DFT results

Compound & Space group & Case & Functional & Quadrupole coupling eQVzz/h of ²⁷Al [MHz] & Net spin on the atom (in its Voronoi cell) [electrons] \\
\hline
wurtzite AlN & P63mc & Se on N's site, charge 0, spin 1/2, about Cs symmetry, nucleus: Al with 4 N at 1.90 to 1.92 Å and 1 Al at 2.64 Å, 2.64 Å from the atom with the most spin, mean of 2 alike & PBEsol on HSE06 geometries & 2.05 & 0.091 \\